wurtzite Al0.67Sc0.33N(0001) grown on W(110) and capped with Al(111), under short-circuit conditions, 8 cation planes thick, ordered alloy with zigzag chains of the rarer cation, bcc W and fcc Al strained to fit the film, abrupt single-domain model, polarized away from the top interface, at the interface that the polarization points away from by r²SCAN+rVV10 (remark: not checked against measurements; an electrode reconstructed) -> film–electrode spacing, measured from the outermost cations to the first electrode plane 2.59 Å, electrode rumpling (first atomic layer) 0.86 Å, areal charge density σ of the nearer electrode half from Bader analysis 5.80 e/nm², average net Bader charge of the outermost N in the film -2.28 e, maximum N–cation rumpling at the film's termination (positive for N outward) 0.59 Å
short-circuited TiN(111)/ZrO2(001)/TiN(111) capacitor with a polar Pca2_1 film and Ti-terminated electrodes, 8 cation planes thick, rock-salt TiN strained to fit the film, abrupt single-domain model, polarization counted from cubic fluorite, with 1 O removed for each outermost cation at its top interface, polarized away from the top interface, at the interface that the polarization points toward by r²SCAN+rVV10 (remark: not checked against measurements; the film reconstructed here) -> film–electrode spacing, measured from the outermost cations to the first electrode plane 2.60 Å, electrode rumpling (first atomic layer) 0.26 Å, areal charge density σ of the nearer electrode half from Bader analysis 5.66 e/nm², average net Bader charge of the outermost O in the film -1.42 e, maximum O–cation rumpling at the film's termination (positive for O outward) 1.51 Å
shorted metal-ferroelectric-metal structure of Pca2_1 HfO2(001) with Mo(110) as top and bottom electrodes, 8 cation planes thick, bcc Mo strained to fit the film, abrupt single-domain model, polarization counted from cubic fluorite, with 1/2 H added for each outermost cation at its top interface, polarized away from the top interface, at the interface that the polarization points toward by r²SCAN+rVV10 (remark: not checked against measurements) -> film–electrode spacing, measured from the outermost cations to the first electrode plane 2.57 Å, electrode rumpling (first atomic layer) 0.38 Å, areal charge density σ of the nearer electrode half from Bader analysis -0.29 e/nm², average net Bader charge of the outermost O in the film -1.26 e, maximum O–cation rumpling at the film's termination (positive for O outward) 0.84 Å
a shorted capacitor of wurtzite Al0.67Sc0.33N (0001) between Mo(110) electrodes, 8 cation planes thick, ordered alloy with zigzag chains of the rarer cation, bcc Mo strained to fit the film, abrupt single-domain model, with Nb in place of the metal of the electrode's first plane at its top interface, polarized away from the top interface, at the interface that the polarization points toward by r²SCAN+rVV10 (remark: not checked against measurements) -> film–electrode spacing, measured from the outermost cations to the first electrode plane 2.58 Å, electrode rumpling (first atomic layer) 0.37 Å, areal charge density σ of the nearer electrode half from Bader analysis -3.26 e/nm², average net Bader charge of the outermost N in the film -2.21 e, maximum N–cation rumpling at the film's termination (positive for N outward) -0.36 Å